B19 MoIr (Pmma) by MS1 → enthalpy of formation -0.34 eV/atom
NbTaBi2O8 (P2, no. 3) by MACE-MPA-0 (machine-learned potential) → enthalpy of formation -2.32 eV/atom
Zn2CsRbAs2 (P-3m1, no. 164) by HSE06 → enthalpy of formation -0.52 eV/atom
InScAl3N5 (R3m) by r2SCAN → enthalpy of formation -1.24 eV/atom
HfMgK2Te4 (I-42m, no. 121) by PBEsol → enthalpy of formation -0.87 eV/atom
SnAgSb (F-43m, no. 216) by r²SCAN+rVV10 → enthalpy of formation 0.12 eV/atom
Bi3In3Cd3SeS2 (Cm, no. 8) by PET-OMat-S (machine-learned potential) → enthalpy of formation -0.23 eV/atom
B3N2As (C222, no. 21) by PET-MAD-S 1.6 (machine-learned potential) → enthalpy of formation -0.20 eV/atom
TlAgCs2Cl4F2 (I4/mmm, no. 139) by SevenNet-l3i5+D3(BJ) (machine-learned potential) → enthalpy of formation -1.62 eV/atom
MgCdO2 (Pmmn) by RPA@r²SCAN → enthalpy of formation -2.10 eV/atom
Sc3P2Se (Immm, no. 71) by MACE-MPA-0 (machine-learned potential) → enthalpy of formation -1.61 eV/atom
W2Ge (P-3m1, no. 164) by r²SCAN+rVV10 → enthalpy of formation 0.36 eV/atom
NaH2I (Pmmn) by MACE-MPA-0 (machine-learned potential) → enthalpy of formation -0.74 eV/atom
BaRbF3 (R3c, no. 161) by PBEsol → enthalpy of formation -3.35 eV/atom
ordered TaSi0.75Ge0.25 (C2/m, no. 12) by r2SCAN → enthalpy of formation -0.20 eV/atom
Cu2RuAl3Co2 (I4mm, no. 107) by LDA (remark: doubtful: it includes the strain energy of another functional's geometry) → enthalpy of formation -0.24 eV/atom
Rh3Nb2Ta (P4/mmm, no. 123) by PBEsol → enthalpy of formation -0.45 eV/atom
Ni2Ge (Pmmn) by HSE06 (remark: doubtful: it includes the strain energy of another functional's geometry) → enthalpy of formation -0.30 eV/atom; vs measured: Ni2Ge (Pnma): formation enthalpy -110.1 kJ/mol
Ir2Mg2P (P4/mbm, no. 127) by HSE06 → enthalpy of formation -0.54 eV/atom
BiSrAs (Cmcm, no. 63) by MS-B86bl (remark: doubtful: it includes the strain energy of another functional's geometry) → enthalpy of formation -0.70 eV/atom
AlCuSe2 (R3m, no. 160) by rVV10 → enthalpy of formation -0.53 eV/atom
Al5AuLa (P4/mmm, no. 123) by vdW-DF → enthalpy of formation -0.35 eV/atom
InZnAgS3 (Cm, no. 8) by r2SCAN → enthalpy of formation -0.71 eV/atom
K2PdO2 (Cmc21) by SevenNet-0 (machine-learned potential) → enthalpy of formation -1.04 eV/atom
AgGe2SiP4 (Fmm2, no. 42) by HSE06 (remark: doubtful: it includes the strain energy of another functional's geometry) → enthalpy of formation -0.01 eV/atom
AlWO4 (C2/m, no. 12) by r2SCAN → enthalpy of formation -2.74 eV/atom
TiCuF6 (Fm-3m, no. 225) by PBEsol → enthalpy of formation -2.66 eV/atom
AgCu3Br4Cl4 (C2/m, no. 12) by rVV10 → enthalpy of formation -0.60 eV/atom
Zn4AuZr (P6/mmm, no. 191) by SCAN+rVV10 → enthalpy of formation -0.36 eV/atom
ZnCaGe (P4/nmm, no. 129) by SCAN+rVV10 → enthalpy of formation -0.56 eV/atom
RuSr2H6 (Fm-3m, no. 225) by r²SCAN+D3(BJ) → enthalpy of formation -0.73 eV/atom
GaCdSbTe (R3m, no. 160) by rev-vdW-DF2 (remark: doubtful: it includes the strain energy of another functional's geometry) → enthalpy of formation -0.22 eV/atom